Calculated properties

[r²SCAN] LaNiIn (space group Pnma, No. 62): unscreened free-carrier plasma energy ħω_p = 2.48 eV, minimum Drude plasma frequency over polarization directions = 2.01 eV, lowest plasmon frequency = 12.23 eV, solar energy absorption of an opaque layer = 42 %, visible light transmittance of a 10 nm film = 20 %, spectral width of the hyperbolic regime = 0.00 eV
[r2SCAN shifted to the HSE06 gap] TlGa(SeO4)2 (space group C2/m, No. 12): long-wavelength refractive index = 1.80, electronic dielectric constant = 3.25, refractive index at 589 nm = 1.84, long-wavelength refractive-index anisotropy = 0.045, Δn(589 nm) = 0.047, constringence = 37
[r2SCAN+U] Sr4Fe3IrO12 (space group P4/m, No. 83): shear elastic modulus = 83.0 GPa, elastic modulus = 212 GPa, Poisson ratio = 0.28, D_calc = 6.26 g/cm³, bulk modulus = 161 GPa, universal anisotropy factor A_U = 0.04
[r2SCAN+rVV10] InRhBr6 (space group C2, No. 5): volume = 28.4 Å³/atom